Calculated properties

| Formula | Space group | Functional | Result |
|---|---|---|---|
| Cd2Cr3O8 | P-1 | r²SCAN+U | mean atomic volume 11.5 Å³ per atom |
| C12H8MoN2O4Zn | P21/m | r²SCAN+rVV10 | formation energy -0.41 eV/atom |
| BNbS | P-3m1 | r²SCAN+rVV10 | CIELAB lightness L* 71; CIELAB a* -1; b* 1; C* 2 |
| YRuIn2 | Cmcm | DFT-r2SCAN | bare intraband plasma frequency ħω_p 3.90 eV; lowest principal unscreened plasma frequency 3.39 eV; lowest plasmon frequency 13.28 eV; solar absorptance at zero transmittance 45 %; luminous transmittance of a 10 nm thick film 21 %; spectral width of the hyperbolic regime 0.00 eV |
| BaO4Sr2Zn | Cmcm | DFT-r2SCAN | abs(CQ) for Sr 10.8 MHz; maximum strontium nuclear quadrupole resonance (NQR) frequency 1.80 MHz; EFG Vzz (Zn) -3.71 ×10²¹ V/m²; electric field gradient asymmetry η at the zinc nucleus 0.35; abs(CQ) for Zn 10.9 MHz; maximum zinc nuclear quadrupole resonance (NQR) frequency 3.21 MHz |
| MgNi2Ta | P4/mmm | DFT-r2SCAN | shear modulus 50.3 GPa; Young's modulus E 133 GPa; Poisson ratio (ν) 0.33; crystal density 9.64 g/cm^3; bulk modulus −V(∂P/∂V) 126 GPa; universal anisotropy index (5G_V/GR + KV/KR − 6) 1.9 |
| InRh8Sb2 | Immm | DFT-r2SCAN | N(EF) with SOC 0.72 per eV per atom |
| AgBiPdS3 | P212121 | DFT-r2SCAN | mean atomic volume 22.1 Å³ per atom |
| CaSe2O5 | Pbcn | r²SCAN + SOC | energy separation of the spin-split valence bands 0.00 meV; linear-in-k valence-band spin-splitting parameter 0.00 eV Å; CB spin splitting 0.00 meV; spin-splitting coefficient αCB 0.00 eV Å |
| Tl3Mn2ZrSe6 | C2/m | r²SCAN+rVV10 | abs(CQ) for Zr 3.81 MHz; maximum zirconium nuclear quadrupole resonance (NQR) frequency 1.10 MHz |
| Ba3F8Pb | I4/mmm | r²SCAN shifted to the HSE06 gap + SOC | n(0) 1.59; high-frequency relative permittivity 2.53; refractive index at 589 nm 1.61; long-wavelength birefringence 0.000; Δn at 589 nm 0.000; Abbe coefficient 54 |
| Ca8Pd6Sr | R-3 | DFT-r2SCAN | N_4d(EF) of Sr in states/(eV·Sr atom) 0.46; N_3d(EF) of Ca in states/(eV·Ca atom) 0.33; N_4d(EF) of Pd in states/(eV·Pd atom) 0.071 |
| anti-ReO3-type sodium nitride | - | r²SCAN+rVV10 | shear modulus 12.8 GPa; Young's modulus E 32.6 GPa; Poisson ratio (ν) 0.27; crystal density 1.33 g/cm^3; bulk modulus −V(∂P/∂V) 24.0 GPa; universal anisotropy index (5G_V/GR + KV/KR − 6) 2.7 |
| Cs4Hg2ZnBi2 | C2/m | r²SCAN+rVV10 | formation energy -0.38 eV/atom |
| ordered PtTe0.5Se0.5 | R3m | r²SCAN+rVV10 | Se 4p PDOS per atom integrated over occupied states 4.3; occupied Se 4p band center relative to the Fermi level -4.01 eV |
| F6FeLiSr | P21/c | r²SCAN+U | shortest Fe–F bond length 1.90 Å; shortest Li–F bond length 1.91 Å; shortest Sr–F bond length 2.42 Å |